Compound  Symmetry  Case  Theory  Result
Sc6As4TeS  C2/m  -  PET-MAD-S 1.6 (machine-learned potential)  mean atomic volume 20.8 Å³/atom
magnesium metavanadate  C2/m  Se-on-O substitution (5-fold site), 1 in 36  PBEsol  lattice parameter along the a axis 10.18 Å; unit-cell parameter b 3.401 Å; lattice parameter c 6.999 Å; average distance from the dopant site to its 5 nearest neighbors 2.609 Å; ΔV/V (per-atom volumes) 1.963 %